Calculated properties

BLYP run on Al3InAs4 (P-43m), pressure: 6 GPa finished: lowest zone-center optical phonon frequency (negative if imaginary) = 67.03 1/cm, average ε∞ = 9.974, directionally averaged long-wavelength refractive index = 3.158, ne − no = 0.000
PBEsol run on K2Ca2AsP (P-4m2) finished: effective mass of electrons = 0.24 m_e
GLLB-SC run on zinc-blende BeS (F-43m), uniaxial strain ∥ [001]: +2%, transverse dimensions constant finished: calculated electronic band gap = 4.97 eV; vs measured: unstrained BeS (F-43m): band gap 5.5 eV
r2SCAN+SOC run on SrCa3Mg6Ga2 (R3m) finished: volume per atom = 26.4 Å³/atom